Benchmark for Ca2FeAlAsO3 (P4/nmm)

### Band gap
| source | value | notes |
|---|---|---|
| HSE06 hybrid DFT | 0.00 eV | calculated |
| r2SCAN meta-GGA | 0.00 eV | calculated |
| measured | 0 eV | 42622 type, a metal, no gap |